First-principles data

Q: What does PW91 give for O$_{6}$PbSnSrTi in No. 47?
A: The conduction-band effective mass is 0.39 m₀.

Q: What does PBE+D3(BJ) give for Cd$_{2}$SSe in No. 115 ([100] axis strained uniaxially by +1%)?
A: The conduction-band effective mass is 0.09 m₀.

Q: What does PBE give for alumotantite (AlO$_{4}$Ta) (+2% [010] uniaxial strain, lateral dimensions fixed)?
A: The conduction-band effective mass is 0.89 m₀.

Q: What does PBEsol give for B$_{2}$K$_{3}$Nb$_{3}$O$_{12}$ in No. 157 ((0001) in-plane biaxial strain of +2.4%)?
A: The conduction-band effective mass is 0.54 m₀.